Computed values

compound; space group; case; method; remark; work function [eV]
Ca₃Bi₂Sb; P6₃/mcm, No. 193; (10-10) facet, 7.2 Å film; r2SCAN+SOC; -; 3.39
Hf2TaS3Se3; R3; sheet, 1 layer; HSE06+D3(BJ); doubtful; 4.94
Bi₃AsSe₂; C2/c, No. 15; (010) facet, 6.9 Å film; HISS; -; 4.32
CuAlF₆; R-3, No. 148; (11-20) facet, 7.3 Å film; DFT (PBEsol); -; 9.61
Hf₂ZrN₂; R3m, No. 160; (11-20) facet, 6.4 Å film; DFT (PBEsol); -; 3.49
TaPtNiCu; I-4m2, No. 119; (100) facet, 3.8 Å film; DFT (PBEsol); -; 4.94
Zr₂TaC₂N; P3m1, No. 156; (11-20) facet, 6.5 Å film; r2SCAN meta-GGA; -; 3.28
Ag₂Cu₃Al₈; Cmmm, No. 65; (110) facet, 13.7 Å film; HSEsol; -; 4.34